Calculated properties

Li2ZrWO6 (R3), substitutional niobium on the tungsten site (Nb_W), 1 out of 4 by BLYP => net spin moment of the cell 1 μB, largest spin moment on one atom 0.174 μB
zinc-blende cadmium telluride, substitutional indium on the cadmium site (In_Cd), 1 out of 16 by DFT (PBEsol) (remark: doubtful) => net spin moment of the cell 0.496 μB, largest spin moment on one atom 0.103 μB
4H-zinc sulfide, substitutional arsenic on the sulfur site (As_S) (site 1 of 2), 1 out of 16 by DFT (PBEsol) (remark: doubtful: the moment doesn't fit the electron count, so bands are partly filled on this k-mesh) => net spin moment of the cell 0.556 μB, largest spin moment on one atom 0.121 μB
Hg2SSe (P3m1), Sb substituting for Se (site 2 of 3), 1 in 9 by vdW-DF-cx (remark: doubtful: the moment doesn't fit the electron count, so bands are partly filled on this k-mesh) => net spin moment of the cell 0.654 μB, largest spin moment on one atom 0.204 μB
Sr2MgH6 (P-3m1), neutral interstitial lithium (Li_i), cell size N_atoms = 27 by PW91 (remark: doubtful) => net spin moment of the cell 0.368 μB, largest spin moment on one atom 0.017 μB
Ge3Si3N8 (R-3m), substitutional boron on the germanium site (B_Ge) (6-fold site), 1 out of 6 by DFT (PBE) => net spin moment of the cell 1 μB, largest spin moment on one atom 0.273 μB
trigonal selenium (P3221), substitutional bromine dopant (Br_Se), 1 out of 27 by PBE+D3(BJ) (remark: doubtful) => net spin moment of the cell 0.185 μB, largest spin moment on one atom 0.018 μB
strontium nickel tungstate (I4/m), substitutional chlorine on the oxygen site (Cl_O) (6-fold site), 1 out of 18 by DFT (PBEsol) (remark: doubtful) => net spin moment of the cell 4.998 μB, largest spin moment on one atom 1.437 μB
LiH2N (C2), substitutional carbon on the nitrogen site (C_N), 1 out of 8 by DFT (r2SCAN) => net spin moment of the cell 1 μB, largest spin moment on one atom 0.417 μB
Hf2SnSiO8 (I-4m2), Y substituting for Hf (4-fold site), 1 in 4 by LAK => net spin moment of the cell 1 μB, largest spin moment on one atom 0.082 μB
lithium bismuthate (R-3c), substitutional nitrogen on the oxygen site (N_O), 16.7% N-doped by RPBE => net spin moment of the cell 1 μB, largest spin moment on one atom 0.988 μB
barium zirconate (Cmmm), substitutional indium on the zirconium site (In_Zr), 25% In-doped, under +0.8% (110) epitaxial strain by WC (remark: doubtful: the moment doesn't fit the electron count, so bands are partly filled on this k-mesh) => net spin moment of the cell 0.756 μB, largest spin moment on one atom 0.070 μB
B3P2N (Cmc21), substitutional oxygen on the phosphorus site (O_P), 1 out of 16 by DFT (r2SCAN) => net spin moment of the cell 1 μB, largest spin moment on one atom 0.160 μB
GaP (R-3m), neutral Ga-on-P antisite, 28-atom cell by RPBE => net spin moment of the cell 0.012 μB, largest spin moment on one atom 0.003 μB
Cd3Hg2S5 (R3m), neutral cadmium vacancy (V_Cd) (site 3 of 3), cell size N_atoms = 30 by DFT (PBEsol) (remark: doubtful) => net spin moment of the cell 0.305 μB, largest spin moment on one atom 0.046 μB
Mo4STe7 (P3m1), substitutional chlorine on the tellurium site (Cl_Te) (site 1 of 7), 4.76% Cl-doped by DFT (LDA) (remark: doubtful) => net spin moment of the cell 0.005 μB, largest spin moment on one atom 0.001 μB
Cd5HgS6 (P3m1), substitutional phosphorus on the sulfur site (P_S) (site 1 of 6), 1 out of 18 by DFT (r2SCAN) (remark: doubtful: the moment doesn't fit the electron count, so bands are partly filled on this k-mesh) => net spin moment of the cell 0.712 μB, largest spin moment on one atom 0.190 μB
GeSi3 (P3m1), neutral germanium vacancy (V_Ge) (site 1 of 3), cell size N_atoms = 48 by r2SCAN+rVV10 => net spin moment of the cell 0.000 μB, largest spin moment on one atom 0.000 μB
kesterite CZTS, substitutional niobium on the tin site (Nb_Sn), 1 out of 4 by DFT (PBE) (remark: doubtful: the moment doesn't fit the electron count, so bands are partly filled on this k-mesh) => net spin moment of the cell 0.881 μB, largest spin moment on one atom 0.583 μB
Sr2HfTiO6 (I4/m), substitutional nitrogen on the oxygen site (N_O) (6-fold site), 8.33% N-doped by SCAN => net spin moment of the cell 1 μB, largest spin moment on one atom 0.542 μB
Cd3MnTe4 (Pmm2), substitutional bismuth on the tellurium site (Bi_Te) (next to 3 Cd and 1 Mn), 1 out of 16 by DFT (PBEsol) => net spin moment of the cell 1 μB, largest spin moment on one atom 4.098 μB
Ti2Sn2S7Se (P3m1), substitutional aluminum on the tin site (Al_Sn) (site 2 of 2), 1 out of 6 by PBE+D3(BJ) (remark: doubtful: the moment doesn't fit the electron count, so bands are partly filled on this k-mesh) => net spin moment of the cell 0.619 μB, largest spin moment on one atom 0.059 μB
Sc3InAl2N6 (P3m1), neutral aluminum vacancy (V_Al) (site 2 of 2), cell size N_atoms = 48 by DFT (r2SCAN) (remark: doubtful: the moment doesn't fit the electron count, so bands are partly filled on this k-mesh) => net spin moment of the cell 2.692 μB, largest spin moment on one atom 0.469 μB
HfSSe (P-3m1), substitutional germanium on the hafnium site (Ge_Hf) (next to 6 S), 1 out of 8 by r2SCAN+D3(BJ) => net spin moment of the cell 0.001 μB, largest spin moment on one atom 0.000 μB